Ta₄W₃ (010) surface (Cm), film thickness 6.4 Å
functional: HSEsol
remark: doubtful: it includes the strain energy of another functional's geometry
surface formation energy: 3.86 J/m2

MgCd₂Hg₂S₅ (100) surface (I-4m2), film thickness 4.1 Å
functional: PET-OMat-S (machine-learned potential)
surface formation energy: 0.24 J/m2

In₃SbTe₂ (IST) (P-3m1), (10-10) facet, film thickness 3.7 Å
functional: GGA-PBEsol
surface formation energy: 0.54 J/m2

Y3Ru2Zn (P4/mmm), (110) surface, 4.8 Å film
functional: GGA-PBEsol
surface formation energy: 1.33 J/m2

RhZnSb (110) surface (F-43m), film thickness 8.6 Å
functional: PET-OMat-S (machine-learned potential)
surface formation energy: 0.81 J/m2

Ge₃Si₆C (11-20) surface (R3m), film thickness 7.5 Å
functional: GGA-PBEsol
remark: doubtful: the cells may differ in a second way, such as a distortion that only some of them made, so their differences needn't come from the stated change
surface formation energy: 0.95 J/m2

B8 magnesium telluride (11-20) surface, film thickness 10.5 Å
functional: HSE
surface formation energy: 0.45 J/m2

TiV₂C₂ (010) surface (Immm), film thickness 8.0 Å
functional: optB86b-vdW
remark: doubtful: it includes the strain energy of another functional's geometry
surface formation energy: 2.53 J/m2